First-principles data

DD-PBE0 on HSE06 geometries run on diamond (C), substitutional S, charge -1, spin 1/2, about C2v symmetry, nucleus: C with 3 C at 1.52 to 1.53 Å and 1 S at 1.79 Å, 1.79 Å from the atom with the most spin, mean of 2 alike (remark: probably depends on the cell's size) finished: isotropic ¹³C hyperfine coupling constant = 158 MHz, b(¹³C) (where A∥ = a + 2b) = 7.56 MHz, Voronoi spin population of the atom = 0.085 electrons
HSE06 hybrid DFT run on 4H-CSi in #186, complex formed by N in an interstitial position and Ti on the Si site, 4H polytype, charge +2, spin 1/2, on the quasi-cubic site of Si, about Cs symmetry, nucleus: C with 1 N at 1.26 Å, 2 Si at 1.90 Å and 1 Ti at 2.79 Å, 1.26 Å from the atom with the most spin finished: isotropic ¹³C hyperfine coupling constant = -32.0 MHz, b(¹³C) (where A∥ = a + 2b) = 14.9 MHz, Voronoi spin population of the atom = 0.112 electrons, PAW-sphere s spin population of the atom = -0.002 electrons, p-projected spin magnetization within the atom's PAW sphere = 0.050 electrons